Simulation summary

Experiment gives HfO2 (phase not stated) a Poisson's ratio of 0.2. We ran BLYP on rutile HfO2 in P42/mnm and found that its c33 is 432.9 GPa, its c44 is 98.01 GPa and its Poisson's ratio from the Hill-averaged bulk and shear moduli is 0.286.
We ran PBE on LiSrN in P42/mmc and found that its c33 is 107.2 GPa, its c44 is 23.61 GPa, its Poisson's ratio from the Hill-averaged bulk and shear moduli is 0.279, its speed of sound (longitudinal, polycrystalline) is 5.298 km s⁻¹, its speed of sound (shear waves, polycrystal) is 2.934 km s⁻¹ and its Θ_D (elastic) is 369.4 K.
When alpha-AgGaO₂ in R3̄m is calculated with PBEsol, the c33 is 438.5 GPa, the c44 is 16.01 GPa and the Poisson's ratio from the Hill-averaged bulk and shear moduli is 0.358.
We ran LDA on β-InSe and found that its c33 is 36.70 GPa, its c44 is 8.00 GPa and its Poisson's ratio from the Hill-averaged bulk and shear moduli is 0.284.